Simulation summary

Q: What does GGA-PBE give for L21 TiMnCo2?
A: The net magnetic moment is 1.24 μB per atom.

Task: estimate the r²SCAN result for Sr2MnReO6 [P21/c, monoclinic].
Answer: largest atomic moment 3.87 μB, magnetisation 0.34 T and size of the spin polarisation at Fermi level 7 %
In the lab, Sr2MnReO6 (P21/c) shows a saturation moment per atom of 0.28 μB (double perovskite, 4.2 K, at 5 T).

Task: estimate the HSE06 result for inverse spinel NiCo2O4 [Imma, orthorhombic].
Answer: formation energy -1.35 eV per atom

Task: estimate the r²SCAN+rVV10 result for Mn5Fe2S8 [Amm2, orthorhombic].
Answer: computed least direct gap 0.68 eV